1. amorphous HfO2 surface bearing 6.7 OH groups per nm², inhibitor layer of 1,2-ethanedithiol (bound by ethanedithiol + OH* → C2H5S2* + H2O), lateral cell area: 1.19 nm²: r²SCAN+rVV10 (remark: this method missed its lab check on layers' densities and losses; one patch of a glass that a learned potential made; the full layer is unfavourable at 200 °C and 100 Pa) saturation density of molecules, until sites are exhausted or further molecules bind over 0.7 eV more weakly than the first 3.3 molecules per nm²
2. N_O in amorphous In-Ga-Zn-O (In:Ga:Zn = 3:2:1), mean over 3 sites with 2 In + 1 Ga + 1 Zn around the replaced O: HSE (remark: a learned potential made the glass; not checked against measurements, and a related check on crystals missed) energy of reaction of ½N2 with the oxygen vacancy of charge 0 to give a filled site of charge -1 (Fermi level at the bottom of the conduction band, negative if energetically favourable) -0.23 eV
3. cyclo[CH2CH2CHCHCH]* → CpH* + H* on Co(0001): harmonic transition-state theory on RPBE//rev-vdW-DF2 log₁₀ of the forward rate constant k_f (s⁻¹) at 200 °C 9.8, log₁₀ of the forward rate constant k_f (s⁻¹) at 300 °C 10.3, log₁₀ of the forward rate constant k_f (s⁻¹) at 400 °C 10.8, log10 of the reverse rate constant in s⁻¹ at 300 °C, per site at unit coverages 7.9
4. Al3Sc (scandium trialuminide) [Pm-3m, no. 221], bound P–vacancy pair, with the vacancy on the Al site,, 4 Sc and 8 Al around the P atom, energy to form the vacancy counted, P2 gas as the P source, removed Al placed in a pure Al reservoir: r²SCAN+rVV10 on rescaled r²SCAN geometries (remark: not checked against measurements) energy of solution ΔE_sol (ZPE not included) -0.77 eV, heat of solution with the ZPE correction calculated in r2SCAN -0.77 eV
5. Nb [Im-3m], Cu on Nb's site at the coherent twin boundary on (112), after sliding sideways from the ideal structure: r²SCAN Bader charge on Cu at the site closest to the fault plane -0.86 e, distance between copper and its closest atom, for Cu on the site nearest the fault plane 2.789 Å, copper Bader net charge away from the fault (bulk-like site) -0.87 e, d_NN(Cu) far from the fault 2.831 Å, relaxation volume at a bulk-like site far from the fault plane -6.0 Å³
6. F_O in amorphous In-Ga-Zn-O (In:Ga:Zn = 2:3:1): HISS (remark: a learned potential made the glass; not checked against measurements) standard deviation over sites of the reaction energy for filling the O vacancy from ½F2 (charge 0 when empty, +1 when filled, Fermi level at the CBM) 0.57 eV, standard deviation over sites of the reaction energy for filling the O vacancy from ½F2 (charge +2 when empty, +1 when filled, Fermi level at the CBM) 0.54 eV
7. pair of neutral Ne and Zr atoms in vacuum, lowest electronic state found, head-on collision, vs. center-of-mass energy: scalar-relativistic ωB97M-V (remark: not checked against measurements) r_min(E = 1 eV) 2.038 Å, r_min(E = 3 eV) 1.752 Å, r_min(E = 10 eV) 1.462 Å, r_min(E = 30 eV) 1.197 Å, r_min(E = 100 eV) 0.904 Å, r_min(E = 300 eV) 0.681 Å
8. the gas-phase reaction WO3 → WO2 + O: a collision-limit estimate on ωB97M(2)//PBE0-D3(BJ) (remark: not checked against measurements) log10 of the upper limit to the high-pressure-limit rate constant (s⁻¹) at 200 °C -48.0, log10 of the upper limit to the high-pressure-limit rate constant (s⁻¹) at 300 °C -36.6, log10 of the upper limit to the high-pressure-limit rate constant (s⁻¹) at 400 °C -28.6
9. gas-phase reaction GaMe2(iPr) → GaHMe2 + propene: ωB97M(2)//PBE0-D3(BJ) (remark: the same calculation in ωB97M-V missed its lab check) single-step barrier height in enthalpy at 298 K 147.6 kJ mol⁻¹
10. amorphous Ga2O3, O atom (neighbours Ga at 1.81 Å (which has 3 O), Ga at 1.89 Å (4 O), Ga at 1.97 Å (6 O); 2.83 Å from the defect) at an O vacancy (charge 0; the missing O was bonded to 3 Ga; nearest metals Ga at 1.3 Å, Ga at 1.8 Å, Ga at 1.9 Å, Ga at 3.2 Å and Ga at 3.4 Å): LAK with a full core hole on r²SCAN geometries (remark: such values missed their lab check; a learned potential made the glass; includes a lasting rearrangement of the glass) oxygen K-edge absorption threshold shift ΔE relative to the same atom in the absence of the defect -0.20 eV, E_centroid(with defect) − E_centroid(without defect) for the same atom's O K-edge absorption 0.11 eV
11. amorphous oxide with a metal composition of In:Ga:Zn = 4:2:3, Ga atom (neighbours O at 1.81, 1.82, 1.85 and 1.89 Å; nearest metal Ga at 2.99 Å; 2.25 Å from the defect) at interstitial H (charge 0; as H on metal; nearest metals In at 2.0 Å, In at 2.2 Å, Ga at 2.3 Å, In at 2.5 Å and In at 3.3 Å): LAK on r²SCAN geometries (remark: a learned potential made the glass; this form is never the stable one in HSE06) s contribution to the local spin moment in the PAW sphere -0.003 electrons, spin-up minus spin-down p occupancy of the atom's PAW sphere -0.006 electrons, spin-up minus spin-down d occupation in the atom's PAW sphere -0.001 electrons
12. gaseous ZrCl2(NC4H8), name: dichloro(pyrrolidino)zirconium: ωB97M-V//ωB97X-D3(BJ) (remark: not checked against measurements) EA_ad 0.83 eV
13. OH⁻-mediated Ge–O bond scission in the GeO2 model cluster Ge(OH)F2-OGe(OH)3 in water, microsolvated by 3 extra waters, 1 mol/L etchant, associative route, not the most favorable path found: ωB97M-V/SMD//B3LYP-D4 (remark: this method missed its lab check) ΔG‡ at 25 °C (maximum rise in G from the reactants or any prior minimum) 59.4 kJ mol⁻¹
14. removal of one oxygen atom from an isolated SOF4 molecule to leave SF4: B2GP-PLYP-D3(BJ)//ωB97X-D3(BJ) (remark: not checked against measurements) dissociation energy at 0 K 3.57 eV
15. saddle point for the gas-phase MoO2Cl2 + SiH4 → MoO(SiH3)(OH)Cl2 addition, via the spin-singlet route: ωB97X-D3(BJ) magnitude of the imaginary wavenumber 1498 cm⁻¹, Mo–H distance for the extra bond between the two reactants 1.85 Å, Mayer bond order of the additional Mo–H bond between the two reactants 0.25, overall charge on the first reactant's atoms by Hirshfeld (stockholder) partitioning -0.12 e
16. amorphous oxide with a metal composition of In:Ga:Zn = 3:1:1, In atom (bonded to 6 O; 3.51 Å from the defect) at an O vacancy (charge 0; the missing O was bonded to 2 In and 1 Ga; nearest metals Ga at 1.6 Å, In at 1.9 Å, In at 2.6 Å, In at 3.5 Å and In at 3.7 Å): r²SCAN (remark: not checked against measurements; a learned potential made the glass; it may ionize in a larger cell; with the core hole its sign may differ) initial-state contribution to the In 1s binding energy shift from the average over In atoms in the defect-free film -0.16 eV, In 1s binding energy shift in the initial-state approximation, relative to the same atom without the defect -0.08 eV
17. Cl atom at the Cu/Ta2N coincidence interface with Cu(111) parallel to Ta-terminated trigonal Ta2N(0001), areal solute density 1/0.72 nm⁻², commensurate 13:9 surface cells, θ = 13.9°, ε(Ta2N) = -1.2%, -1.2%: r²SCAN (remark: not checked against measurements; an idealized interface, with no sites tried inside the Ta2N) energy change on moving the solute from a substitutional site in bulk Cu to the most stable segregation site -0.34 eV
18. gas-phase dissociative ionization e⁻ + Se(OEt) → Se⁺ + OEt + 2 e⁻: PBE0-D3(BJ)//ωB97X-D3(BJ) (remark: not checked against measurements; a structure keeps a stray imaginary mode) thermochemical reaction threshold ΔE(0 K) 12.04 eV
19. non-polar orthorhombic (Pbcn) Hf0.5Zr0.5O2 with W on 6.25% of the cation sites and compensating vacancies on 3.12% of the cation sites, stress-free, one quasi-random Zr15Hf14W2O64 cell: HSE06 on r²SCAN+rVV10 geometries (remark: not checked against measurements) calculated band gap (counting any defect levels) 4.18 eV
20. pair of neutral S and K atoms in vacuum, lowest-energy state found, with respect to the isolated atoms: scalar-relativistic MP2 (remark: not checked against measurements) pair potential V(r) at r = 0.15 Å 10694.9 eV, pair potential V(r) at r = 0.2 Å 6137.8 eV, pair potential V(r) at r = 0.25 Å 3897.0 eV, pair potential V(r) at r = 0.3 Å 2695.8 eV, pair potential V(r) at r = 0.35 Å 1878.2 eV, pair potential V(r) at r = 0.4 Å 1329.9 eV
21. loss of H⁺ from the neutral complex [GaF3(H2O)3] to give [GaF3(OH)(H2O)2]⁻ in water: DLPNO-CCSD(T)/CBS//B3LYP-D4 plus ωB97M-V/SMD solvation with no outer waters and a literature proton hydration energy (remark: the same calculation in ωB97M-V/SMD missed its lab check; the method's mean absolute error on like measurements is 4.4 log units) acid dissociation exponent at 25 °C 8.1
22. uncovered (111) face of copper, surface Cu atom (bonded to 9 Cu, and to Cl and Si of the adsorbate; 0.1 Å above the adsorbate-free surface's top heavy atom) beside reacted SiMe2Cl2 (split into C2H6ClSi (on Cu) and Cl (on Cu)), θ = 1.14 nm⁻²: r²SCAN+rVV10 (remark: other products may be lower) minimum bond distance r_min(Cu–Cu) 2.51 Å, d_max(Cu–Cu) 2.58 Å, Cu–Cl bond length to the adsorbate 2.54 Å, Cu–Si bond length to the adsorbate 2.71 Å
23. β-Si3N4(0001) covered with NH2 (6.0 nm⁻²) and NH (6.0 nm⁻²), band of the symmetric N-H stretch of weakly hydrogen-bonded NH2 bonded to Hf and Si (one mode per cell) at the reacting site after the step N-H* + Hf(OMe)4 → N-Hf(OMe)3* + MeOH, lateral cell size 1.5 nm²: r²SCAN+rVV10 (remark: not checked against measurements; the product may have lower forms) IR intensity per cell with the field normal to the surface 0.1 km/mol
24. a free-standing (011) film of 8 cation layers cut from polar orthorhombic (Pca21) Hf0.5Zr0.5O2, polar axis c, Hf and Zr in alternate planes, with 4 H2O taken up on each face and 1 × (H⁺ taken off on the positive face and H⁺ added on the negative face) per 37 Å² cell: one-shot HSE06 on r²SCAN+rVV10 orbitals and geometries (remark: not checked against measurements; rough, as the bare film leaves this phase) H2O adsorption energy per cell relative to the bare film (negative = favorable) -7.324 eV